Si_Al-Ge_Al in corundum (aluminum(III) oxide) (charge +1, spin 1/2, about C1 symmetry, nucleus: Al with 6 O at 1.84 to 2.00 Å, 3.43 Å from the atom with the most spin) was studied in r2SCAN on HSE06 geometries (remark: this charge is never the stable one; the isotropic part lacks core polarization), where its isotropic ²⁷Al hyperfine coupling a equals 7.55 MHz and its axial ²⁷Al hyperfine coupling b (A∥ = a + 2b) equals 0.94 MHz.
Sc on Al's site next to a vacancy of Al in wurtzite AlN (space group P63mc) (charge 0, spin 3/2, about Cs symmetry, nucleus: Al with 4 N at 1.88 to 1.89 Å, 1.89 Å from the atom with the most spin, mean of 2 alike) was studied in r2SCAN on HSE06 geometries (remark: the isotropic part lacks core polarization), where its isotropic ²⁷Al hyperfine coupling a equals -7.77 MHz and its axial ²⁷Al hyperfine coupling b (A∥ = a + 2b) equals 0.42 MHz.